Simulation summary

Calculations on TlVF6 (R-3m) with DFT (r2SCAN) yield a lowest zone-center optical phonon frequency (negative if imaginary) of -40.94 1/cm. Calculations on Ga1 S1 Sb3 Te5 (R3m) (P = 1 GPa) with r²SCAN+rVV10 yield a density of states within about 0.2 eV of the Fermi energy of 0.117 states/eV per atom. With DFT (PBEsol), we obtain for Ag4 As1 Bi1 K2 (Pmm2) a θ_D from the mean sound velocity of 140.4 K. With DFT (PBEsol), we obtain for Hg1 K2 Se4 Sn1 (I-42m) ((001) biaxial strain, ε = -3%) a strain-induced change in total energy of 8.261 meV atom⁻¹ and an average in-plane stress (tensile positive) of -1.687 GPa. Calculations on TiWCu2Ge4 (P4mm) with hybrid DFT (HSE06) yield a calculated band gap of 0.00 eV. Calculations on Al2 S1 Te2 (Imm2) with hybrid DFT (HSE06) yield an E_form of -0.74 eV per atom. Calculations on Ga1 In1 Pd1 Ru1 (Pmmm) with DFT (PBEsol) yield an E_form of -0.33 eV per atom. With DFT (r2SCAN), we obtain for BeCd2ZnS4 (R3m) an effective mass of electrons of 0.22 mₑ. With DFT (r2SCAN), we obtain for Ca2 Si3 (C2/m) an E_form of -0.15 eV per atom. With HISS, we obtain for As1 Ru2 Si1 Sr1 (I4mm) an average volume per atom of 18.3 Å3/atom. Calculations on Ga1 O4 V1 (Cmcm) with r²SCAN+D3(BJ)-ATM yield an E_form of -2.34 eV per atom. With DFT (r2SCAN), we obtain for Hg4 Mg1 Se4 Te2 Zn1 (Cm) (P = 4 GPa) a calculated minimum direct band gap of 0.420 eV. Calculations on Al4 Nb1 Zr1 (P6/mmm) with hybrid DFT (HSE06) (remark: doubtful: the cell and its end members may not have kept one structure) yield an energy relative to the composition-weighted average of NbAl2 and ZrAl2 in their P6/mmm forms of 48.75 meV atom⁻¹. Calculations on Au1 Fe4 Sc1 (F-43m) with DFT (PBEsol) yield an average volume per atom of 13.2 Å3/atom. Calculations on ordered Cd0.5Hg0.25Mg0.25S (Pmm2) with DFT (PBEsol) (remark: doubtful) yield a low-frequency dielectric constant of 10.9. With DFT (PBEsol), we obtain for Ti2 W1 Zn1 (Fm-3m) an average volume per atom of 15.2 Å3/atom.